DFT results

CdI2-type HfSe2, isolated sheet, 2L by r²SCAN+rVV10 => electron affinity 5.06 eV
rhombohedral VBr3 (R-3), isolated sheet, 2L by HSE06 => largest spin moment on one atom 1.909 μB
diamond (C), (1 1 0) slab, d_slab = 8.8 Å, hydrogen termination by PBE => distance between the film's outermost nuclei other than H 7.531 Å, shortest distance between two atoms other than H 1.524 Å
SnGeSb2Te5 (Cm), (010) surface, 6.2 Å film by HSE06 => computed smallest direct gap 1.181 eV